Relaxed structures from a DFT study of the reaction OH* + tBuOH → OtBu* + H2O (surface group's replacement) on hydroxylated anatase TiO2(001), with 4.7 terminal OH per nm²

They can include metastable forms and reference structures, such as a clean host or a free molecule. Learned potentials proposed many of the starting structures, and made any amorphous part.

A slab (C4H20O78Ti36), relaxed in r2SCAN+rVV10 with the first 63 atoms held:
138
Lattice="11.3252 0 0 0 11.3252 0 0 0 27.5" pbc="T T F"
H 8.209 0.358 6
H 1.219 0.565 6.51
H 5.074 3.08 6.616
O 7.602 0.597 6.709
H 11.316 2.146 6.725
O 0.296 0.587 6.818
O 3.492 0.589 6.821
H 3.692 1.567 6.768
H 7.426 2.144 6.76
O 11.254 3.138 6.788
O 4.137 3.077 6.883
O 7.269 3.125 6.881
O 0.017 5.879 7.621
O 3.733 5.895 7.627
O 7.56 5.909 7.598
O 11.28 9.149 7.622
O 3.805 9.166 7.598
O 7.571 9.197 7.658
Ti 11.31 4.165 8.206
Ti 3.755 10.856 8.22
Ti 7.536 10.867 8.233
Ti 3.772 4.221 8.28
Ti 7.527 4.213 8.252
Ti 11.322 10.812 8.269
Ti -0.001 7.499 8.414
Ti 3.772 7.538 8.405
Ti 7.549 7.511 8.417
O 9.453 11.131 8.65
O 5.666 11.151 8.643
O 1.91 3.917 8.657
O 9.411 4.004 8.693
O 5.644 4.198 8.778
O 5.663 7.532 8.775
O 9.434 7.519 8.785
O 1.884 7.566 8.78
O 1.871 10.9 8.752
O 3.765 3.738 10.233
O 7.541 3.722 10.218
O 11.323 3.737 10.187
O 7.551 11.246 10.197
O 11.315 11.25 10.237
O 3.781 11.277 10.204
O 3.774 7.502 10.328
O 7.546 7.479 10.333
O 11.324 7.494 10.337
Ti 1.874 3.714 10.639
Ti 9.431 3.734 10.633
Ti 5.655 11.305 10.639
Ti 9.438 11.298 10.65
Ti 5.659 3.75 10.664
Ti 1.887 7.501 10.727
Ti 5.658 7.518 10.728
Ti 9.437 7.51 10.728
Ti 1.89 11.271 10.658
O 1.876 1.839 11.058
O 5.665 1.846 11.06
O 9.434 1.844 11.06
O 1.883 5.615 11.093
O 5.657 5.632 11.125
O 9.435 5.617 11.103
O 1.894 9.389 11.119
O 5.66 9.404 11.093
O 9.427 9.398 11.096
O 5.643 11.3 12.626
O 9.443 11.281 12.603
O 1.887 3.729 12.673
O 5.651 3.73 12.69
O 9.43 3.723 12.683
O 1.874 7.511 12.669
O 5.675 7.52 12.699
O 9.421 7.506 12.698
O 1.892 11.294 12.658
Ti 1.883 9.416 13.039
Ti 5.655 9.418 13.029
Ti 9.436 9.404 13.029
Ti 5.65 1.847 13.105
Ti 9.436 1.832 13.07
Ti 1.893 1.865 13.103
Ti 1.877 5.617 13.1
Ti 5.665 5.595 13.125
Ti 9.426 5.58 13.131
O 3.77 9.416 13.428
O 11.32 9.41 13.433
O 7.548 9.466 13.422
O 0.005 1.832 13.505
O 7.548 1.844 13.509
O 3.777 5.636 13.536
O 3.765 1.837 13.555
O 7.538 5.617 13.581
O 11.311 5.608 13.555
O 9.446 1.385 14.951
O 5.678 1.603 15.044
O 1.89 6.033 14.997
O 1.885 9.364 14.991
O 5.661 9.433 14.976
O 9.432 9.431 14.982
O 1.856 1.701 15.09
O 5.635 5.771 15.131
O 9.434 5.774 15.116
Ti 3.771 9.421 15.349
Ti 7.546 9.442 15.335
Ti 11.321 9.393 15.355
Ti 3.779 1.435 15.544
Ti 7.562 1.405 15.466
Ti 11.317 1.381 15.459
Ti 0.007 6.072 15.527
Ti 3.766 6.099 15.493
Ti 7.545 6.051 15.573
O 7.54 7.748 16.075
O 3.824 7.771 16.135
O 0.043 11.042 16.132
O 3.748 11.052 16.135
O 11.272 7.764 16.157
O 7.53 11.046 16.161
O 7.842 2.577 16.77
O 10.91 2.551 16.828
H 7.652 3.541 16.939
O 0.292 5.016 16.938
O 3.397 4.995 16.926
O 3.85 2.461 16.966
H 9.954 2.585 17.018
H 3.755 3.451 17.028
H 0.07 4.041 16.968
O 7.518 5.123 17.138
H 2.451 4.996 17.168
H 6.192 7.223 18.154
H 8.729 7.24 18.277
H 5.307 5.725 18.504
C 7.457 5.511 18.553
H 9.605 5.741 18.637
C 6.185 6.318 18.762
C 8.708 6.32 18.862
H 6.555 3.616 19.089
H 8.324 3.637 19.215
C 7.417 4.225 19.364
H 6.105 6.613 19.81
H 8.722 6.585 19.921
H 7.341 4.472 20.424

A slab (C4H20O78Ti36), relaxed in r2SCAN+rVV10 with the first 63 atoms held:
138
Lattice="11.3252 0 0 0 11.3252 0 0 0 27.5" pbc="T T F"
H 8.209 0.358 6
H 1.219 0.565 6.51
H 5.074 3.08 6.616
O 7.602 0.597 6.709
H 11.316 2.146 6.725
O 0.296 0.587 6.818
O 3.492 0.589 6.821
H 3.692 1.567 6.768
H 7.426 2.144 6.76
O 11.254 3.138 6.788
O 4.137 3.077 6.883
O 7.269 3.125 6.881
O 0.017 5.879 7.621
O 3.733 5.895 7.627
O 7.56 5.909 7.598
O 11.28 9.149 7.622
O 3.805 9.166 7.598
O 7.571 9.197 7.658
Ti 11.31 4.165 8.206
Ti 3.755 10.856 8.22
Ti 7.536 10.867 8.233
Ti 3.772 4.221 8.28
Ti 7.527 4.213 8.252
Ti 11.322 10.812 8.269
Ti -0.001 7.499 8.414
Ti 3.772 7.538 8.405
Ti 7.549 7.511 8.417
O 5.666 11.151 8.643
O 1.909 3.917 8.657
O 9.411 4.004 8.693
O 9.453 11.131 8.65
O 5.644 4.198 8.778
O 5.663 7.532 8.775
O 9.434 7.519 8.785
O 1.884 7.566 8.78
O 1.871 10.9 8.752
O 3.765 3.738 10.233
O 7.541 3.722 10.218
O 11.323 3.737 10.187
O 7.551 11.246 10.197
O 11.315 11.25 10.237
O 3.781 11.277 10.204
O 3.774 7.502 10.328
O 7.546 7.479 10.333
O 11.324 7.494 10.337
Ti 1.874 3.714 10.639
Ti 9.431 3.734 10.633
Ti 5.655 11.305 10.639
Ti 9.438 11.298 10.65
Ti 5.659 3.75 10.664
Ti 1.887 7.501 10.727
Ti 5.658 7.518 10.728
Ti 9.437 7.509 10.728
Ti 1.89 11.271 10.658
O 1.876 1.839 11.058
O 5.665 1.846 11.059
O 9.434 1.844 11.06
O 1.883 5.615 11.093
O 5.657 5.631 11.125
O 9.435 5.617 11.103
O 1.894 9.389 11.119
O 5.66 9.404 11.093
O 9.427 9.398 11.096
O 5.644 11.3 12.625
O 9.444 11.282 12.603
O 1.888 3.729 12.673
O 5.655 3.73 12.69
O 9.431 3.723 12.684
O 1.878 7.511 12.669
O 5.676 7.52 12.7
O 9.423 7.505 12.698
O 1.893 11.293 12.658
Ti 1.885 9.416 13.039
Ti 5.657 9.419 13.029
Ti 9.438 9.404 13.028
Ti 5.652 1.848 13.104
Ti 9.438 1.834 13.071
Ti 1.894 1.866 13.102
Ti 1.878 5.617 13.1
Ti 5.668 5.597 13.126
Ti 9.426 5.58 13.133
O 3.772 9.415 13.429
O 11.322 9.41 13.433
O 7.549 9.463 13.42
O 0.005 1.832 13.505
O 7.549 1.842 13.51
O 3.78 5.637 13.535
O 3.766 1.839 13.554
O 7.54 5.62 13.583
O 11.314 5.609 13.554
O 9.448 1.39 14.954
O 5.678 1.597 15.042
O 1.892 6.034 14.997
O 1.886 9.361 14.991
O 5.663 9.434 14.975
O 9.433 9.432 14.981
O 1.858 1.697 15.088
O 5.637 5.763 15.133
O 9.438 5.764 15.118
Ti 3.773 9.42 15.349
Ti 7.548 9.435 15.332
Ti 11.323 9.393 15.355
Ti 3.78 1.433 15.542
Ti 7.563 1.395 15.465
Ti 11.32 1.382 15.459
Ti 0.009 6.071 15.526
Ti 3.768 6.099 15.493
Ti 7.547 6.043 15.582
O 7.543 7.743 16.065
O 3.83 7.771 16.135
O 0.044 11.042 16.132
O 3.749 11.051 16.136
O 11.27 7.763 16.155
O 7.532 11.042 16.161
O 7.829 2.559 16.784
O 10.923 2.553 16.829
H 7.657 3.533 16.898
O 0.3 5.022 16.941
O 3.396 5.001 16.929
O 3.847 2.462 16.962
H 9.969 2.587 17.028
H 3.753 3.452 17.027
H 0.079 4.047 16.973
O 7.524 5.115 17.137
H 2.449 5.003 17.168
H 6.443 7.17 18.491
H 5.309 4.923 18.61
C 7.445 5.255 18.592
H 8.209 7.28 18.606
H 6.27 3.439 18.736
H 9.601 5.153 18.739
H 8.782 3.588 18.946
C 7.331 6.727 18.943
C 6.211 4.485 19.039
C 8.725 4.656 19.159
H 7.254 6.83 20.027
H 6.131 4.524 20.127
H 8.74 4.784 20.243
